Simulation summary

When a Ge dangling bond (backed by two Ge and one Si) with added SH near the interface of SiO2 on relaxed Si0.25Ge0.75(001) (0.5 Å into the Si0.25Ge0.75 from interface 2) is calculated with r²SCAN (remark: one site in one model; one charge is only metastable; a lower structure may be missing; the passivant also bonds to other atoms; its depth differs with its charge; the same calculation in HSE06 missed its lab check), the +2/0 trap level above the Si0.25Ge0.75 valence band edge is -0.87 eV.